Y₂MnNi₄As₃ (P4̄m2) by DFT (LDA) → mean density of states in a window of roughly ±0.2 eV centred on E_F 0.648 states/eV per atom, degree of spin polarisation around E_F 1.80 %, largest atomic spin magnetic moment 2.939 Bohr magnetons
LiMgPtAs (F4̄3m) by WC → mean density of states in a window of roughly ±0.2 eV centred on E_F 0.149 states/eV per atom
LaZnAl₂Ga (I4mm), in the LaZnAl₂Si lattice by DFT-r2SCAN (remark: doubtful) → mean density of states in a window of roughly ±0.2 eV centred on E_F 0.264 states/eV per atom
LaAu (P63/mmc), on the lattice of LaPt by DFT-r2SCAN → mean density of states in a window of roughly ±0.2 eV centred on E_F 1.206 states/eV per atom, mean Fermi velocity ⟨v_F⟩ 3.145 10⁵ m/s
MnRePt6Ni (Fmm2) by DFT-r2SCAN (remark: doubtful) → mean density of states in a window of roughly ±0.2 eV centred on E_F 0.670 states/eV per atom, degree of spin polarisation around E_F -25.93 %, largest atomic spin magnetic moment 3.785 Bohr magnetons
gamma-Cu₃Sn (Fm3̄m), pressurized to 16 GPa by DFT (LDA) → mean density of states in a window of roughly ±0.2 eV centred on E_F 0.195 states/eV per atom, mean Fermi velocity ⟨v_F⟩ 13.01 10⁵ m/s
In5N3As2 (I4/mmm), at 12 GPa by OFR2 → mean density of states in a window of roughly ±0.2 eV centred on E_F 0.263 states/eV per atom
Sc₂Pd₂Sn (P4/mbm) by PBEsol+SOC → mean density of states in a window of roughly ±0.2 eV centred on E_F 0.595 states/eV per atom
PdIn (Pm3̄m), (111) in-plane biaxial strain of +3% by DFT-PBEsol → mean density of states in a window of roughly ±0.2 eV centred on E_F 0.371 states/eV per atom, mean in-plane stress σ_∥ (positive = tensile) 6.088 GPa
Hf₂Sn (P6₃/mmc) by DFT-r2SCAN → mean density of states in a window of roughly ±0.2 eV centred on E_F 0.399 states/eV per atom, VRH shear modulus G 60.29 GPa, Young's modulus (Voigt–Reuss–Hill average) 155.0 GPa, single-crystal elastic constant C11 211.2 GPa, single-crystal elastic constant C12 99.94 GPa, single-crystal elastic constant C13 52.47 GPa
Pb₃GeO (Pm3̄m), in the Pb₃SiO lattice by DFT-r2SCAN → mean density of states in a window of roughly ±0.2 eV centred on E_F 0.208 states/eV per atom
Ba₂TcSe₄ (I4/mmm) by vdW-DF3-opt2 → mean density of states in a window of roughly ±0.2 eV centred on E_F 0.658 states/eV per atom
ordered CaPdSn₁.₅Ge₀.₅ (Cm) by DFT (LDA) → mean density of states in a window of roughly ±0.2 eV centred on E_F 0.368 states/eV per atom
HfIrSi (P6̄2m), in the TiIrSi lattice by MS2 → mean density of states in a window of roughly ±0.2 eV centred on E_F 0.434 states/eV per atom
Ni₂MnGa (I4/mmm), pressurized to 15 GPa by N12 → mean density of states in a window of roughly ±0.2 eV centred on E_F 0.679 states/eV per atom, mean Fermi velocity ⟨v_F⟩ 2.920 10⁵ m/s, degree of spin polarisation around E_F -33.78 %, largest atomic spin magnetic moment 2.984 Bohr magnetons, magnetocrystalline anisotropy energy E_MCA (positive favors an easy axis) -0.163 meV atom⁻¹, magnetocrystalline anisotropy energy density (positive for an easy axis) -2.417 MJ/m³; vs expt.: Ni2MnGa (Fm-3m): ordered moment = 2.27 μB (for Mn, 230 K, Mn on Mn site); Ni2MnGa (martensite) at ambient pressure: magnetic anisotropy constant = 0.117 MJ/m³
NbPt₃ (Pm3̄m), uniaxial [001] strain of +1.5%, laterally clamped by SOGGA → mean density of states in a window of roughly ±0.2 eV centred on E_F 1.349 states/eV per atom, mean Fermi velocity ⟨v_F⟩ 2.526 10⁵ m/s, strain-induced change in total energy 3.969 meV atom⁻¹, applied uniaxial stress (σ > 0 for tension) 5.734 GPa